1. C12H8Br2AuN4 in P-1: rVV10 volume 13 Å³/atom
2. cubic Cu7Ag intermetallic in Fm-3m: BEEF-vdW volume 13 Å³/atom
3. hexagonal gallium aluminum carbide (GaAl2C) in P63/mmc: r2SCAN volume 13 Å³/atom
4. tetragonal iron gallium silicide (Fe5GaSi2) in I4/mmm: PET-OMat-S (machine-learned potential) volume 11 Å³/atom
5. NiGe2 in Cmce, +1% biaxial strain in the (010) plane: MACE-MPA-0 (machine-learned potential) volume 16 Å³/atom
6. cubic barium molybdenum tungsten oxide (Ba2MoWO6) in Fm-3m: MS-PBEl volume 14 Å³/atom
7. tetragonal Pd4Ag3Al intermetallic in I4/mmm: MACE-MPA-0 (machine-learned potential) volume 16 Å³/atom
8. monoclinic AlMg2NaSeS3 in Cm, -1% biaxial strain in the (010) plane: PBEsol volume 23 Å³/atom
9. tetragonal hafnium titanium sulfide (HfTiS4) in I-4: PET-MAD-S 1.6+D3(BJ) (machine-learned potential) volume 26 Å³/atom
10. tetragonal Cr8Ru intermetallic in I4/mmm: PBEsol volume 11 Å³/atom
11. monoclinic Ti4Mo3 intermetallic in Cm, +2% biaxial strain in the (010) plane: PBEsol volume 16 Å³/atom
12. hexagonal CeFe2Ga3 intermetallic in P6/mmm: PET-OMat-S (machine-learned potential) volume 17 Å³/atom